Computed values

Ca₂WO₅(001) surface (C2), 21.5 Å film by BEEF-vdW -> electron affinity (EA) 2.06 eV
TiPtNiZn (I4̄m2), V_Pt⁰, 32-atom cell, from the pure elements by BEEF-vdW (remark: doubtful: it includes the strain energy of another functional's geometry) -> formation energy 2.49 eV